Computed values

| Crystal | Symmetry | Method | Lowest ω_opt(Γ) (< 0 if imaginary) [cm-1] |
|---|---|---|---|
| Cu₂Fe₂AsSb | P4mm | PET-OMat-S (machine-learned potential) | 85.80 |
| HfWO₅ | Pmn2₁ | DFT-PBEsol | -44.27 |
| SrSc₂ZrO₆ | Pmc2₁ | rigid-ion Morse (force field) | 96.69 |
| Cr₃GaO | Pm3̄m | SevenNet-l3i5 (machine-learned potential) | 56.26 |